Computed values

formula & space group & theory & linear dichroism of the F K edge [Mb] & depth of the F K edge's first peak under the conduction band by the Bethe-Salpeter equation [eV] \\
\hline
F$_2$O & Aea2, No. 41 & BSE on r2SCAN & 4.61 & 8.6 \\